Computed values

- Mo(N(CH3)2)4 adsorbed on Mo(321) precovered with 16.2 B per nm², 1.67 nm² cell: RPBE//rev-vdW-DF2 (remark: the same calculation in rev-vdW-DF2 missed its lab check on clean surfaces; includes a transfer of charge that depends on the cell, and is probably overstated; an adsorbed state may be short-lived; the clean surface was searched harder than the layer; it binds differently on the clean surface) ΔΔE_ads vs. clean surface (positive = weaker binding) 1.04 eV
- diamond cubic silicon (Fd3̄m), Se–O defect pair (Se_Si–Oᵢ), charge +1, spin 1/2, about Cs symmetry, nucleus: O with 2 Si at 1.60 to 1.64 Å, part of the defect, 3.86 Å from the atom with the most spin: r²SCAN on HSE06 geometries (remark: probably depends on the cell's size; in a test radical the isotropic part was over 25% off the all-electron value) ¹⁷O isotropic hyperfine coupling constant -0.34 MHz, A_dip(¹⁷O) (A∥ = A_iso + 2A_dip) -1.08 MHz
- β-silicon nitride, As incorporated on the N sublattice (AsN), 6h N site, q = -2, As off-site, no free-carrier scattering, 1×10²⁰ cm⁻³: r²SCAN + T-matrix and Boltzmann transport (remark: this method missed its lab check on dopants that give free carriers; this method makes the pure crystal's conductivity far too high) average defect scattering rate of 2 THz phonons from mass contrast alone 0.81 ns⁻¹, average defect scattering rate of 3 THz phonons from mass contrast alone 11 ns⁻¹, average defect scattering rate of 4 THz phonons from mass contrast alone 77 ns⁻¹, average defect scattering rate of 6 THz phonons from mass contrast alone 110 ns⁻¹, average defect scattering rate of 8 THz phonons from mass contrast alone 74 ns⁻¹, average defect scattering rate of 12 THz phonons from mass contrast alone 58 ns⁻¹
- ditantalum nitride (P3̄m1), random substitution of nitrogen by fluorine, N-site fraction 36%, overall site fraction 12.1/100: r²SCAN on PBEsol geometries (remark: the lattice partly rebuilt itself on relaxing; a cell changed shape, which a film might not allow) approx. Ta share of PDOS(EF) 96 %, approx. N share of PDOS(EF) 2 %, approx. F share of PDOS(EF) 2 %
- ZB gallium arsenide, Be–vacancy defect pair (BeGa–VAs), charge -1, spin 1/2, about Cs symmetry, nucleus: As with 4 Ga at 2.44 to 2.49 Å, 2.49 Å from the atom with the most spin, mean of 2 alike: DD-PBE0 on HSE06 geometries (remark: this charge is never the stable one) ⁷⁵As NQCC 27.5 MHz, net unpaired spin inside the atomic Voronoi polyhedron 0.058 electrons
- wurtzite AlN (P63mc), Ge on Al's site next to Hf on Al's site, charge -1, spin 1/2, about Cs symmetry, nucleus: Al with 4 N at 1.87 to 1.90 Å, 3.01 Å from the atom with the most spin, mean of 2 alike: r²SCAN on HSE06 geometries (remark: the isotropic part lacks core polarization) isotropic hyperfine parameter a for ²⁷Al 4.30 MHz, ²⁷Al anisotropic hyperfine constant b (A∥ = a + 2b) 1.10 MHz
- antipolar Pbca-ZrO₂ with 6.25% of the host cations replaced by lanthanum and 1.56% of the oxygen sites left vacant to compensate, +2% biaxial strain relative to the polar phase's (001) plane, lowest-energy orientation for this phase, one Zr₃₀La₂O₆₃ SQS cell: r2SCAN (remark: not checked against measurements) total energy relative to the ferroelectric orthorhombic (Pca2_1) film -7.3 meV per formula unit
- Pt(CH₃)₂(CO)₂(g) + 2 H₂O(g) → Pt(s) + 4 CO(g) + 5 H₂(g): CCSD(T) with measured sublimation enthalpies reaction enthalpy ΔH at T = 298 K 2.85 eV
- 2H-molybdenum ditelluride (P6₃/mmc), La incorporated on the Mo sublattice (LaMo): r²SCAN+rVV10 with HSE06 band edges (remark: less sure for a partly filled d or f shell; a charge may not be stable; this method missed its lab check) (2-/3-) charge transition level above the VBM 1.04 eV, (2-/3-) charge transition level below the CBM 0.15 eV
- amorphous In-Zn oxide (In:Zn = 1:1), O atom (bonded to 2 In and 2 Zn; 2.97 Å from the defect) at an O vacancy (charge 0; the missing O was bonded to 1 In and 2 Zn; nearest metals In at 1.2 Å, Zn at 1.8 Å, Zn at 1.8 Å, In at 3.4 Å and Zn at 3.5 Å): HSE06 on r²SCAN geometries (remark: such values missed their lab check; a learned potential made the glass; the sign means little, as η is near 1) C_Q(¹⁷O) 2.07 MHz
- F diffusing along the (101̄2)[12̄10] STGB of hcp Ru: RPBE (remark: the same calculation in r2SCAN missed its lab check) energy of F in the substitutional position above its ground-state configuration there 0.00 eV, ΔE(F_Ru–V_Ru) vs. the lowest-energy F configuration there 0.47 eV, E(F_i) − E(most stable F state there) 0.46 eV
- Mg-doped GaAlAs₂ (P-4m2, 1.4×10²¹ cm⁻³, 12.5% of Al sites substituted), long-range-ordered alloy, regularly spaced neutral dopants, constrained to the pristine r2SCAN cell, no SO coupling: TASK on r²SCAN geometries (remark: not checked against measurements) number of valence-band holes per acceptor 1